{"compound": "CuIn2Bi", "space_group": "R3m", "system": "+1.2% isotropic strain within the (0001) plane", "method": "r2SCAN", "lattice parameter a [Å]": 4.438, "c-axis lattice parameter [Å]": 17.60, "calculated density [g/cm^3]": 8.333, "average nearest-neighbor distance ⟨dNN⟩ [Å]": 2.752, "shortest Bi–X distance (X in the first shell) [Å]": 2.769, "maximum distance from Bi to its first-shell neighbors [Å]": 3.231}
{"compound": "VPdCoNi", "space_group": "Pmmm", "method": "HSE06", "computed Eg [eV]": 0.0}
{"compound": "Mn3As2O8", "space_group": "P-1", "method": "HSE06", "remark": "not the ground state", "maximum local spin moment [μB]": 4.379}
{"compound": "CsMnC3N3", "space_group": "Fm-3m", "system": "[111] axis strained uniaxially by -0.75%", "method": "r2SCAN", "net magnetic moment μ [Bohr magnetons per atom]": 0.1}